First-principles data

1. C6H8Cl2N2Pt (P2/c, no. 13): rMS-RPBEl (remark: doubtful: it includes the strain energy of another functional's geometry) heat of formation -0.13 eV atom⁻¹
2. Sn4SSe3 (C2/m): r2SCAN heat of formation -0.40 eV atom⁻¹
3. In5Sn2 (C2/m, no. 12): PBEsol heat of formation 0.00 eV atom⁻¹
4. CsLiTlBi (R3m): MACE-MPA-0 (machine-learned potential) heat of formation -0.34 eV atom⁻¹
5. AlBiSe (Cmc21, no. 36): rSCAN (remark: doubtful: it includes the strain energy of another functional's geometry) heat of formation -0.49 eV atom⁻¹
6. Cd4S3Te (C2/c, no. 15): PET-OMat-S (machine-learned potential) heat of formation -0.43 eV atom⁻¹
7. BiAlO3 (R3m, no. 160): r2SCAN heat of formation -2.31 eV atom⁻¹
8. Sc2FeZn4Ge2 (I4/mmm, no. 139), FM spin arrangement: r2SCAN heat of formation -0.36 eV atom⁻¹
9. Zr2NiGeSi (C2/m, no. 12): PBEsol heat of formation -0.96 eV atom⁻¹
10. CrRh3 (Pmmn): LDA (remark: doubtful: it includes the strain energy of another functional's geometry) heat of formation -0.11 eV atom⁻¹
11. Ba3Mg4La (P4/mmm, no. 123): PBEsol heat of formation -0.06 eV atom⁻¹
12. C16H28N2S2Zn (C2): r2SCAN (remark: doubtful: it includes the strain energy of another functional's geometry) heat of formation -0.17 eV atom⁻¹
13. Sn6GeSi5 (P3m1, no. 156): PET-MAD-S 1.6+D3(BJ) (machine-learned potential) heat of formation 0.15 eV atom⁻¹
14. Pb6SnO8 (Fm-3m, no. 225): LDA heat of formation -1.36 eV atom⁻¹
15. CaPbSn2O6 (Pmm2): WC (remark: doubtful: it includes the strain energy of another functional's geometry) heat of formation -1.82 eV atom⁻¹
16. YNi2B2 (Fddd): HSE06 (remark: doubtful: it includes the strain energy of another functional's geometry) heat of formation -0.39 eV atom⁻¹